DFT results

We ran GFN1-xTB (tight binding) on a sheet of niobium(IV) selenide (NbSe2) and found that its density of states within about 0.2 eV of the Fermi level is 1.599 states/eV per atom and its mean in-plane Young's modulus of the sheet is 3.55 N/m.
When BiSe (P63/mmc) is calculated with PBE+D4, the density of states within about 0.2 eV of the Fermi level is 0.496 states/eV per atom and the mean Fermi velocity is 8.403 10⁵ m/s.
When WSiAs (P4/nmm) is calculated with DFT (PBE), the density of states within about 0.2 eV of the Fermi level is 0.523 states/eV per atom, the shear modulus (Hill average) is 81.77 GPa, the Young's modulus (Hill average) is 211.1 GPa, the elastic constant C11 is 228.7 GPa, the elastic constant C12 is 145.6 GPa and the elastic constant C13 is 122.0 GPa.
When Zr3Se4Te2 (P-3m1) is calculated with DFT (PBEsol), the density of states within about 0.2 eV of the Fermi level is 0.250 states/eV per atom.